DFT results

Crystal, System, Method, Remark, Result
electron-attachment-induced cleavage of vapor-phase InH3(NH3) into neutral InH2(NH3) and the atomic hydrogen anion, -, ωB97M-V//ωB97X-D3(BJ), not checked against measurements, thermochemical threshold energy at 0 K 2.43 eV
interstitial O in amorphous Ga-Zn oxide (Ga:Zn = 2:1), "at a site where it rests at charge 0 as a peroxide ion, with O bonded to Ga at 2.04 Å, Ga at 2.21 Å, and O bonded to Zn at 1.94 Å, Ga at 2.03 Å", HSE06, "a learned potential made the glass; not checked against measurements, and a related check on crystals missed; one site in one model", transition level above valence band (0/-2) 1.58 eV
hydroxyl-covered (0001) face of alpha-Al2O3 with 15.3 bridged OH groups/nm², "band of the skeletal bend at Al bonded to six O (mixed with the Hf-O stretch of O bonded to two Al and Hf; Al-O stretch of O bonded to two Al and Hf; one mode per cell) at the reacting site after the step O-H* + HfCl4 → O-HfCl3* + HCl, A_cell = 1.4 nm²", rev-vdW-DF2, not checked against measurements; the product may have lower forms, "infrared intensity (per cell, field normal to the surface) 110 km/mol"
O-vacancy defect in amorphous InGaZnO4, "mean value for oxygen positions surrounded by 1 In, 1 Ga and 2 Zn", r2SCAN, a learned potential made the glass; not checked against measurements, energy relative to the average O site (charge +2) -0.04 eV
the reaction C2H6* → 2 CH3* on Si-terminated hexagonal MoSi2(10-11), -, harmonic transition-state theory on r²SCAN+rVV10//rev-vdW-DF2, "the same calculation in rev-vdW-DF2 missed its lab check on barriers; only an estimate, as no saddle converged", "log10 of the forward rate constant in s⁻¹ (200 °C) -12.0; log10 of the forward rate constant in s⁻¹ (300 °C) -7.7; log10 of the forward rate constant in s⁻¹ (400 °C) -4.7; log10 of the backward rate constant in s⁻¹ (300 °C, per site at unit coverages) -13.7; log10 of the reaction probability per collision from the gas (300 °C) -19.6"
amorphous Ta2O5 with 4.7 OH per nm², "reaction [C2H5O]* + Ru(tmm)(CO)3 → [C2H5O]Ru(tmm)(CO)2* + CO (Ru(tmm)(CO)3 = tricarbonyl(trimethylenemethane)ruthenium) at a full inhibitor layer of ethanol (bound by EtOH + OH* → C2H5O* + H2O; 4.7 per nm²), less one molecule per cell,, 1.27 nm² cell, gas at 10 Pa", transition-state theory on rev-vdW-DF2//r²SCAN+rVV10, not checked against measurements; an unconfirmed saddle; one patch of a glass that a learned potential made; the slab has a lower form; with estimated vibrations, log10 of the rate constant of the reaction from the adsorbed state in s⁻¹ (250 °C) -5.6
free-standing (100) slab of monoclinic (P21/c) HfO2 with 6 cation layers, 4 H2O adsorbed on each surface per 27 Å² cell, one-shot HSE06 on r²SCAN+rVV10 orbitals and geometries, not checked against measurements; some molecules are loosely bound and turn easily; sensitive to the arrangement of H; the k-mesh can miss a band edge, "electron affinity (from the bulk band edge, mean of both faces) 2.71 eV"
SiMe2(OMe)2 adsorbed on α-cristobalite SiO2(101) with 4.9 single silanols per nm², "coverage 0.61 per nm², intact", HSE06-D3//r²SCAN+rVV10, the same calculation in r2SCAN+rVV10 missed its lab check, adsorption energy (negative if bound) -1.10 eV
Cu2O(100) with 5.6 bridging OH per nm² (a model of copper's native oxide), "reaction O-[C3H9Si]* + Ru(EtCp)2 → O-Ru(EtCp)* + [C3H9Si]EtCp (Ru(EtCp)2 = bis(ethylcyclopentadienyl)ruthenium) at a full inhibitor layer of (dimethylamino)trimethylsilane (bound by SiMe3(NMe2) + H* → SiC3H9* + C2H7N; 2.8 per nm²), 1.43 nm² cell, gas at 10 Pa", transition-state theory on optB88-vdW//r²SCAN+rVV10, "not checked against measurements; from a constrained structure, not a true saddle; with estimated vibrations", log10 of the rate constant of the reaction from the adsorbed state in s⁻¹ (250 °C) -41.0
H-terminated Ge(110), "neutral Sb atom on Ge's site, lateral cell area of 1.36 nm²", RPBE//r²SCAN+rVV10, r2SCAN+rVV10 missed its lab check, "segregation energy from the sixth atomic layer to the top atomic layer (negative if favourable) 0.05 eV; segregation energy from the sixth atomic layer to the second atomic layer (negative if favourable) 0.07 eV; segregation energy from the sixth atomic layer to the third atomic layer (negative if favourable) 0.03 eV; segregation energy from the sixth atomic layer to the fourth atomic layer (negative if favourable) 0.00 eV; segregation energy from the sixth atomic layer to the top atomic layer, with that site's H gone to the gas as ½ H2 (negative if favourable) -1.27 eV"
"H-covered Ru(0001) at a coverage of 15.9 H atoms/nm², starting from the clean surface", "reaction 1/2 H2(g) → H(surface), A = 0.76 nm² per surface cell", RPBE//r²SCAN+rVV10, r2SCAN+rVV10 missed its lab check, mean reaction energy (from zero up to this coverage) -0.40 eV; mean reaction energy (from 11.9 per nm² up to this coverage) -0.35 eV
grain-boundary diffusion of Ir vacancies along the Σ3 (111)[1-10] symmetric tilt boundary of CsCl-type IrAl, -, PBEsol, not checked against measurements, "migration barrier (along [1-10]) 2.01 eV; migration barrier (along [11-2]) 2.01 eV; migration barrier in the easiest direction minus the bulk's -2.57 eV; migration barrier in the easiest direction minus the bulk's, plus the segregation energy -1.49 eV"
the gas-phase dissociative electron attachment e⁻ + Zn(OAc) → Zn + OAc⁻, -, B2GP-PLYP-D3(BJ)//ωB97X-D3(BJ), not checked against measurements, thermochemical threshold energy at 0 K -1.11 eV
bare W(110), "MoCl5 adsorbed on a full inhibitor layer of isopropanol (bound by iPrOH → C3H7O* + ½ H2; 4.0 per nm²), 1.48 nm² cell, gas at 10 Pa", transition-state theory on rev-vdW-DF2//r²SCAN+rVV10, "not checked against measurements; the inhibitors move aside, over an unknown barrier; with estimated vibrations", "log10 of the equilibrium fractional coverage by the intact molecule, ignoring reactions (400 °C) 0.0"
(100)-oriented Si0.5Ge0.5 with a 2×1 surface whose dimer atoms each carry one H, "etch step (*GeH)(*Si)2Si(OH) + H2O(g) → (*Si)2Si(OH)2 + *GeH2 (H2O breaking the Si-Ge dimer bond), initial d(Si–O) = 1.66 Å, d(Si–Si) = 2.35 and 2.36 Å, d(Si–Ge) = 2.47 Å at the reacting Si, 2.47 Å bond cleaved, 1.22 nm² supercell", r²SCAN+rVV10, one random arrangement of the alloy, length of the new Si-O bond in the product 1.64 Å; length of the new Ge-H bond in the product 1.53 Å
single iridium adatom on one pseudomorphic layer of Ir on Rh(111), -, r²SCAN+rVV10, this method missed its lab check on metal adatoms; the program warned about an electronic state; the slab's magnetism may be an artefact; the added element's arrangement is assumed, adsorption energy from the free atom (negative if bound) -5.436 eV
[NbO(OH)3(H2O)2](aq) + H4SiO4(aq) = [NbO(H3SiO4)(OH)2(H2O)2](aq) + H2O, "ligand, in any protonation state: silicate", r²SCAN-D4/SMD//B3LYP-D4 with 12 explicit outer waters, "not checked against measurements, and ωB97M-V/SMD's mean absolute error on binding constants is 1.8 log units", log10 of the equilibrium constant at 25 °C 1.3
"sphalerite-structure AlN:(Ca,Hf) with 12.5 at.% Ca and 12.5 at.% Hf relative to all cations", "unstressed, disorder represented by a single Al36Ca6Hf6N48 quasirandom cell", PBEsol, not checked against measurements, lattice constant a 4.546 Å
c-In2O3, "interstitial nitrogen atom, net charge +3 e", r2SCAN, such values missed their lab check, initial-state O 1s binding-energy shift from the perfect crystal (mean over 2 atoms 1.3 Å from the defect's centre) 4.85 eV; initial-state O 1s binding-energy shift from the perfect crystal (mean over 2 atoms 2.5 Å from the defect's centre) 1.17 eV; initial-state O 1s binding-energy shift from the perfect crystal (mean over 2 atoms 2.8 Å from the defect's centre) 1.34 eV; initial-state O 1s binding-energy shift from the perfect crystal (mean over 2 atoms 3.7 Å from the defect's centre) 1.13 eV; initial-state O 1s binding-energy shift from the perfect crystal (one atom 3.8 Å from the defect's centre) 0.92 eV; initial-state O 1s binding-energy shift from the perfect crystal (mean over 2 atoms 4.0 Å from the defect's centre) 1.37 eV
wurtzite-type AlN with magnesium substituted on 8.33% and silicon on 8.33% of the cation sites, "(0001) film, +1% biaxial strain, one Al40Mg4Si4N48 SQS", r²SCAN+rVV10, -, mean Born effective charge of Al (perpendicular to c) 2.54 e; mean Born effective charge of Al (along c) 2.70 e; mean Born effective charge of Mg (perpendicular to c) 1.81 e; mean Born effective charge of Mg (along c) 1.96 e; mean Born effective charge of Si (perpendicular to c) 3.09 e; mean Born effective charge of Si (along c) 3.23 e
CH2CHCHCH2* → CH2CHCCH2* + H* on Ir(111), -, harmonic transition-state theory on optB88-vdW//rev-vdW-DF2, the same calculation in rev-vdW-DF2 missed its lab check on barriers, "log10 of the forward rate constant in s⁻¹ (200 °C) 10.2; log10 of the forward rate constant in s⁻¹ (300 °C) 10.7; log10 of the forward rate constant in s⁻¹ (400 °C) 11.0; log10 of the backward rate constant in s⁻¹ (300 °C, per site at unit coverages) 7.2; log10 of the reaction probability per collision from the gas (300 °C) 0.0"
Ti(CH3)2Cp adsorbed on Si/Ti-terminated C54-TiSi2(131) (axes a < b < c), -, rev-vdW-DF2, -, net Bader charge on the adsorbate -0.47 e; work function change on adsorption (one adsorbate per 1.11 nm²) -0.72 eV; highest harmonic wavenumber of the adsorbate 3146 cm-1
an isolated pair of neutral Na and Mn atoms, "lowest electronic state found, head-on collision, by centre-of-mass energy", scalar-relativistic ωB97M-V, not checked against measurements, distance of closest approach (at 1000 eV) 0.4136 Å; distance of closest approach (at 3000 eV) 0.2656 Å
"V,N-codoped polar orthorhombic Hf0.5Zr0.5O2 (Pca2₁) with V on 6.25% of cation sites and N on 3.12% of anion sites", "at zero stress, single quasirandom Hf15Zr15V2O62N2 supercell without domain walls, tensor axes: 1 long axis, 3 along P (P = 0 in fluorite)", HSE06, not checked against measurements, piezoelectric constant e31 -2.79 C/m²; piezoelectric constant e32 -1.78 C/m²; piezoelectric constant e15 -0.57 C/m²; piezoelectric constant e24 0.54 C/m²